DFT results

Formula, System, Method, Remark, 0 K thermochemical threshold energy [eV]
gas-phase ion-pair formation e⁻ + Co(NH2)(chd) → Co(chd)⁺ + NH2⁻ + e⁻, "chd: 1,3-cyclohexadiene", ωB97M-V//ωB97X-D3(BJ), not checked against measurements; a ground state's spin is unsure, 8.47
the gas-phase ion-pair formation e⁻ + HfH3(SH) → HfH3⁺ + SH⁻ + e⁻, -, ωB97M-V//ωB97X-D3(BJ), not checked against measurements, 9.37
the gas-phase dissociative electron attachment e⁻ + GeCl(OH)2 → GeCl(OH) + OH⁻, -, PBE0-D3(BJ)//ωB97X-D3(BJ), not checked against measurements, 0.51
gas-phase ion-pair formation e⁻ + PH2(OSiMe3) → PH2⁻ + OSiMe3⁺ (rearranged) + e⁻, -, ωB97M-V//ωB97X-D3(BJ), not checked against measurements, 8.71
loss of Cl⁻ from TaCl5(OH2) on gas-phase electron attachment to leave neutral TaCl4(OH2), -, r²SCAN-D4//ωB97X-D3(BJ), not checked against measurements, 0.29
the gas-phase dissociative electron attachment e⁻ + CoCl(NH2) → Co(NH2) + Cl⁻, -, CCSD(T)//ωB97X-D3(BJ), not checked against measurements, 1.08
ReF⁺ + F + 2e⁻ channel in electron ionization of gaseous ReF2, -, ωB97M-V//ωB97X-D3(BJ), not checked against measurements, 13.55
the gas-phase dissociative ionization e⁻ + SiCl2(AsH3) → SiCl(AsH3) + Cl⁺ + 2 e⁻, -, ωB97M-V//ωB97X-D3(BJ), not checked against measurements, 17.31
gas-phase dissociative electron attachment e⁻ + Ti(CH2SiMe3)Cl3 → Ti(CH2SiMe3)Cl2 + Cl⁻, -, PBE0-D3(BJ)//ωB97X-D3(BJ), not checked against measurements, 0.66
dipolar dissociation (DD) channel e⁻ + GeF(OH)3 → F⁻ + [Ge(OH)3]⁺ + e⁻ (gas phase), -, B2GP-PLYP-D3(BJ)//ωB97X-D3(BJ), not checked against measurements, 9.77
gas-phase dissociative ionization e⁻ + Sn(allyl)2 → Sn(allyl)⁺ + allyl + 2 e⁻, -, PBE0-D3(BJ)//ωB97X-D3(BJ), not checked against measurements, 8.11
gas-phase DEA process e⁻ + Mn(O2CH) → Mn + O2CH⁻, -, B2GP-PLYP-D3(BJ)//ωB97X-D3(BJ), not checked against measurements, 0.26
the gas-phase ion-pair formation e⁻ + GaH3(AsH3) → GaH3⁻ + AsH3⁺ + e⁻, -, CCSD(T)//ωB97X-D3(BJ), not checked against measurements, 9.75
gas-phase dissociative electron attachment e⁻ + Ta(NtBu)(OH) → Ta(NtBu) + OH⁻, -, ωB97M-V//ωB97X-D3(BJ), not checked against measurements; spin-contaminated, 3.42
electron-induced loss of a singly charged hydrogen cation from gas-phase SiH2(SH) leaving neutral SiH(SH) and 2 free electrons, -, PBE0-D3(BJ)//ωB97X-D3(BJ), not checked against measurements, 15.98
gas-phase dissociative ionization e⁻ + SiH3(CH2Ph) → SiH2(CH2Ph)⁺ (rearranged) + H + 2 e⁻, -, B2GP-PLYP-D3(BJ)//ωB97X-D3(BJ), not checked against measurements, 10.21
gas-phase dissociative electron attachment e⁻ + SeH(OiPr) → SeH + OiPr⁻, -, r²SCAN-D4//ωB97X-D3(BJ), not checked against measurements, 0.38
gas-phase dissociative ionization e⁻ + Si(OMe)3(OEt) → Si(OMe)2(OEt)⁺ + OCH3 + 2 e⁻, -, PBE0-D3(BJ)//ωB97X-D3(BJ), not checked against measurements, 11.09
gas-phase dissociative ionization e⁻ + AlH2(OMe) → AlH2⁺ + OCH3 + 2 e⁻, -, CCSD(T)//ωB97X-D3(BJ), not checked against measurements, 12.11
the gas-phase dissociative ionization e⁻ + LaH(NHMe)2 → LaH(NHMe) + NHMe⁺ (rearranged) + 2 e⁻, -, PBE0-D3(BJ)//ωB97X-D3(BJ), not checked against measurements, 9.72
electron-induced loss of a singly charged fluorine cation from gas-phase C2F3I leaving neutral CF2CI and 2 free electrons, parent molecule: trifluoroiodoethylene, r²SCAN-D4//ωB97X-D3(BJ), -, 22.28
gas-phase dissociative ionization e⁻ + SnMe3(NH2) → SnMe2(NH2)⁺ + CH3 + 2 e⁻, -, CCSD(T)//ωB97X-D3(BJ), not checked against measurements, 9.11
dipolar dissociation (DD) channel e⁻ + MnCl(CO)2 → Cl⁻ + [Mn(CO)2]⁺ + e⁻ (gas phase), -, ωB97M-V//ωB97X-D3(BJ), not checked against measurements, 7.09
gas-phase dissociative electron attachment e⁻ + ReO2Me → Re(O)Me⁻ + O, -, CCSD(T)//ωB97X-D3(BJ), not checked against measurements; some of this molecule's thresholds have a large triples correction; a ground state's spin is unsure, 5.81
electron-induced ion-pair dissociation of gaseous (CF3CO)2O into CF3CO⁺ and CF3CO2⁻, parent molecule: trifluoroacetic anhydride, ωB97M-V//ωB97X-D3(BJ), not checked against measurements, 8.03
gas-phase dissociative electron attachment e⁻ + HfCpMe → HfCp + CH3⁻, -, r²SCAN-D4//ωB97X-D3(BJ), not checked against measurements, 3.13
gas-phase dissociative ionization e⁻ + ZnEtCl → ZnEt⁺ + Cl + 2 e⁻, -, B2GP-PLYP-D3(BJ)//ωB97X-D3(BJ), not checked against measurements, 11.50
gas-phase dissociative ionization e⁻ + SnMe(OMe)2 → Sn(OMe)2⁺ (rearranged) + CH3 + 2 e⁻, -, B2GP-PLYP-D3(BJ)//ωB97X-D3(BJ), not checked against measurements, 9.00
the gas-phase dissociative electron attachment e⁻ + Fe(CO)4(NCMe) → Fe(CO)3(NCMe)⁻ + CO, NCMe: acetonitrile, r²SCAN-D4//ωB97X-D3(BJ), not checked against measurements; the double hybrid and the other functionals disagree, 0.10
the gas-phase dissociative electron attachment e⁻ + AlMe2(CH2tBu) → AlMe(CH2tBu) + CH3⁻, -, B2GP-PLYP-D3(BJ)//ωB97X-D3(BJ), not checked against measurements, 3.48
the gas-phase dissociative ionization e⁻ + Al(vinyl)Cl2 → Al(vinyl)Cl + Cl⁺ + 2 e⁻, -, B2GP-PLYP-D3(BJ)//ωB97X-D3(BJ), not checked against measurements, 17.96
the gas-phase dissociative ionization e⁻ + PbBr3 → PbBr2⁺ + Br + 2 e⁻, -, ωB97M-V//ωB97X-D3(BJ), not checked against measurements, 10.10